Calculated properties

Calculations on Ca3Tl3SeS2Cl3 (Cm, monoclinic) with HSE06 (remark: doubtful: it includes the strain energy of another functional's geometry) yield a CaTlSeCl–CaTlSCl mixing energy (R3m endmembers as reference) of -0.339 meV per atom.